DFT results

With HSE, we obtain for cubic Cu4PtPd3 (space group Im-3m, no. 229) a calculated band gap E_g of 0.00 eV.

With HSE, we obtain for orthorhombic CaBaGe (space group Pnma, no. 62) a ΔH_f of -0.65 eV per atom.

With HSE03, we obtain for the (10-10) surface of CsSnBi (space group P63mc) (4.0 Å film) a calculated band gap E_g of 0.56 eV.

Calculations on the Ir_Co defect in tetragonal AgNiCo2 (space group I4/mmm, no. 139) (on 1 of 18 sublattice sites) with GGA-PBEsol yield a lattice parameter a of 3.584 Å, a length of lattice vector c of 7.548 Å, a ⟨d⟩ from the doped site to its 12 NNs of 2.609 Å and a relative change in volume per atom of 1.022 %.

Calculations on the Cu_Ru defect (site 1 of 4) in hexagonal Ir3Ru7 (space group P-6m2, no. 187) (14.3% Cu doping) with HSE yield a DOS near E_F (about ±0.4 eV) of 0.702 states/eV per atom.

Calculations on a monoclinic SnPd8Pt2(001) slab (space group C2/m, no. 12) (11.9 Å thick layer) with r²SCAN yield a surface energy of 2.01 J/m^2.

With DFT-LDA, we obtain for trigonal W3TaS2Se6 (space group P3m1, no. 156) a DOS near E_F (about ±0.4 eV) of 0.203 states/eV per atom.

Calculations on monoclinic VZrHfS6 (space group Cm, no. 8) with rVV10 yield a magnetization M of 0.11 μ_B/atom.

With HISS, we obtain for a rhombohedral Sn3Au2(11-20) slab (space group R-3c, no. 167) (10.9 Å thick layer) an E_vac − E_F of 4.43 eV.

Calculations on a tetragonal Mn5Nb4Ta(101) slab (space group P4/mmm, no. 123) (8.9 Å thick layer) with r²SCAN yield a surface energy of 3.45 J/m^2.

Calculations on Y3Al (space group Pm-3m) with HSE yield a DOS near E_F (about ±0.2 eV) of 0.988 states/eV per atom and an average v_F of 3.803 10⁵ m/s.

Calculations on rhombohedral CuPdPt2Sc4 (space group R-3m, no. 166) with HSE12s yield a DOS near E_F (about ±0.4 eV) of 0.480 states/eV per atom.

With r2SCAN+SOC, we obtain for tetragonal Au4Rh (space group I4/m, no. 87) a DOS near E_F (about ±0.2 eV) of 0.589 states/eV per atom.

Calculations on orthorhombic Nb5Ti (space group Cmmm, no. 65) with r2SCAN+SOC yield a DOS near E_F (about ±0.2 eV) of 1.464 states/eV per atom.

Calculations on Ba2AuSb (space group P4/mmm) with GGA-PBEsol yield a DOS near E_F (about ±0.4 eV) of 0.388 states/eV per atom, an arithmetic mean of the Voigt and Reuss shear moduli of 18.99 GPa, an isotropic Young's modulus in the Voigt–Reuss–Hill (VRH) scheme of 48.53 GPa, an elastic constant C11 of 60.23 GPa, an elastic constant C12 of 20.06 GPa and an elastic constant C13 of 27.15 GPa.

With vdW-DF2, we obtain for a tetragonal GaAg2SrSi(100) slab (space group I4mm, no. 107) (8.9 Å thick layer) a DOS near E_F (about ±0.2 eV) of 0.359 states/eV per atom.

Calculations on rhombohedral Ni4CaO8 (space group R-3m, no. 166) with HSE yield a calculated largest spacing between adjacent energy levels near the Fermi level of 1.502 eV, a calculated energy of the lowest unoccupied state relative to the highest occupied state of 1.502 eV and a maximum local spin moment of 1.695 μB.

With r²SCAN, we obtain for Sn substituting for Ga (site 3 of 3) in Sr2IrPt3Ga4 (space group C222) (1 in 12) a ΔE_sub of 0.53 eV.

Calculations on cubic GaPdBa (space group P2_13, no. 198) with GGA-PBEsol yield a minimum optical phonon frequency ω_min at the Γ point (imaginary modes negative) of 42.57 cm^-1.

With v2-sregTM, we obtain for the (010) surface of MgRhSi2 (space group Cmcm) (4.5 Å film) a DOS near E_F (about ±0.2 eV) of 0.778 states/eV per atom.

With TM, we obtain for trigonal In3RhIrTi3 (space group P3, no. 143) a DOS near E_F (about ±0.4 eV) of 0.581 states/eV per atom.

Calculations on orthorhombic GaAu3Sr2 (space group Pmm2, no. 25) with GGA-PBEsol yield a Debye temperature from elastic constants of 161.4 K.

Calculations on orthorhombic BiSc2LaO6 (space group Pmm2, no. 25) with HSE yield a calculated largest spacing between adjacent energy levels near the Fermi level of 4.384 eV and a calculated energy of the lowest unoccupied state relative to the highest occupied state of 4.384 eV.

Calculations on Nb4W3Mo2 (space group P-3m1) with SevenNet-l3i5 (machine-learned potential) yield an arithmetic mean of the Voigt and Reuss shear moduli of 48.86 GPa, an isotropic Young's modulus in the Voigt–Reuss–Hill (VRH) scheme of 136.6 GPa, an elastic constant C11 of 298.2 GPa, an elastic constant C12 of 200.6 GPa, an elastic constant C13 of 189.4 GPa and an elastic constant C33 of 260.2 GPa.